crystal & space group & case & theory & volume per atom [Å³ per atom] \\
\hline
Mg4NaP3 & R-3m, no. 166 & - & r2SCAN & 21 \\
HfSc2Se4 & Cmmm, no. 65 & - & PBEsol & 22 \\
stannite CdCu2SiTe4 & I-42m, no. 121 & - & r²SCANh & 28 \\
TiTe5 & Cmcm & - & vdW-DF3-opt2 & 31 \\
V40Si24O & C2/m & no spin & r2SCAN & 13 \\
AgBi4Te7 & P-3m1, no. 164 & - & r²SCAN+rVV10 & 33 \\
NScTi2 & Cmmm, no. 65 & - & PBEsol & 15 \\
Co3Zr7 & P63mc, no. 186 & - & BEEF-vdW & 19 \\
calcium nitride chloride & R-3m, no. 166 & - & HSE06 & 19 \\
MgAg6Al3 & P21/m & - & r2SCAN & 17 \\
BeGeP2 & I-42d & - & r²SCAN+rVV10 & 17 \\
La2Ni12P7 & P-6 & - & r2SCAN & 13 \\
Cd2Te3Zn & Cc, no. 9 & - & r²SCAN+rVV10 & 32 \\
pyroxene CoGe2O6Sr & - & - & HSE06 & 13 \\
BaCa2V2O8 & R-3 & - & r2SCAN & 14 \\
Sc17NbMo3O36 & P1 & - & r2SCAN & 11 \\